Simulation summary

Calculations on Li on Ga's site next to Sn on Ga's site in wurtzite GaN (P63mc) (in its lowest form at each charge) with DD-r2SCAN (remark: the spin is unsure; not checked against measurements) yield a transition level ε(+/0) measured from the VBM of 0.57 eV, a pressure derivative of the (+1/0) level position above the valence-band maximum of -9 meV/GPa and a rate of change with pressure of EC − ET for the (+1/0) level of 47 meV/GPa.
With hybrid DFT (HSE06), we obtain for the complex formed by a tellurium-on-phosphorus substitution and a silicon-on-gallium substitution in cubic GaP (in its lowest form at each charge) (remark: the pair may not be bound; not checked against measurements) a transition level ε(2+/0) measured from the VBM of 1.48 eV, a pressure derivative of the (+2/0) level position above the valence-band maximum of -8 meV/GPa and a rate of change with pressure of EC − ET for the (+2/0) level of -12 meV/GPa.
With DD-r2SCAN, we obtain for a lanthanum monovacancy in rhombohedral LaAlO3 (No. 167) (net spin 5 μB at charge +2 and 4 μB at charge +1) a transition level ε(2+/+) measured from the VBM of 0.69 eV and a transition level ε(2+/+) measured down from the CBM of 5.56 eV.
Calculations on a cobalt-on-hafnium substitution in Hf1 O4 Si1 (No. 141) (in its lowest form at each charge) with DD-r2SCAN (remark: not checked against measurements) yield a transition level ε(-/2-) measured from the VBM of 3.21 eV, a pressure derivative of the (-1/-2) level position above the valence-band maximum of 41 meV/GPa and a rate of change with pressure of EC − ET for the (-1/-2) level of -17 meV/GPa.
Calculations on a platinum interstitial defect in Mg1 Se2 Zn1 (No. 115) (an ordered alloy) with G0W0 from r2SCAN + r2SCAN+rVV10 relaxation energies (remark: a lower state may be missing; spin-orbit coupling matters here, and is left out; less sure for a partly filled d or f shell; a charge may not be stable; the host's gap may be too narrow; not converged with the cell's size; not checked against measurements) yield a transition level ε(2+/+) measured from the VBM of 0.69 eV and a transition level ε(+/0) measured from the VBM of 0.92 eV.
Calculations on a lanthanum-on-calcium substitution in Ca1 F2 (No. 225) (net spin 1 μB at charge 0 and 0 μB at charge -1, in a metastable form at charge -1) with HISS (remark: this method missed its lab check) yield an acceptor ionization energy (0/-) of 10.49 eV and a transition level ε(0/-) measured down from the CBM of 0.11 eV.
With G0W0 from r2SCAN + r2SCAN relaxation energies, we obtain for interstitial Ni in Al7BN8 (Cm) (an ordered alloy) (remark: a lower state may be missing; less sure for a partly filled d or f shell; a charge may not be stable; the carriers may be the host's own; the host's gap may be too narrow; not converged with the cell's size; not checked against measurements) a transition level ε(-/2-) measured from the VBM of 5.15 eV.
With HISS, we obtain for an iridium-on-aluminum substitution in wurtzite AlN (No. 186) (net spin 2 μB at charge -2 and 1 μB at charge -3, in a metastable form at charge -3) (remark: this method missed its lab check) a transition level ε(2-/3-) measured from the VBM of 5.78 eV and a transition level ε(2-/3-) measured down from the CBM of 0.84 eV.
With DFT (r2SCAN), we obtain for Ti_i in a-SiCN:H ([H] = 39 at.%) (mean over cells' lowest sites) (remark: not checked against measurements; the glass is a bond-switching model) a transition level ε(2+/+) measured from the VBM of 0.50 eV and a transition level ε(+/0) measured from the VBM of 1.96 eV.
Calculations on a tungsten-on-strontium substitution in orthorhombic SrBi2Ta2O9 (No. 36) with r2SCAN with HSE06 band edges (remark: spin-orbit coupling matters here, and is left out; less sure for a partly filled d or f shell; the host's gap is unsure) yield a transition level ε(+/0) measured from the VBM of 3.74 eV and a donor ionization energy (+/0) of 0.03 eV.
Calculations on Y_Mo with an adjacent Se vacancy in freestanding single-layer 2H-MoSe2 with rev-vdW-DF2 (remark: such values missed their lab check) yield a transition level ε(+/0) measured from the VBM of -0.10 eV, a donor ionization energy (+/0) of 1.59 eV, a (+1/0) charge transition level relative to the vacuum level of -5.63 eV, an acceptor ionization energy (0/-) of 0.64 eV, a transition level ε(0/-) measured down from the CBM of 0.85 eV and a (0/-1) charge transition level relative to the vacuum level of -4.89 eV.
Calculations on a rhenium-on-zinc substitution in wurtzite ZnO (net spin 2 μB at charge +3 and 3 μB at charge +2) with DD-r2SCAN yield a transition level ε(3+/2+) measured from the VBM of 2.36 eV and a transition level ε(3+/2+) measured down from the CBM of 0.99 eV.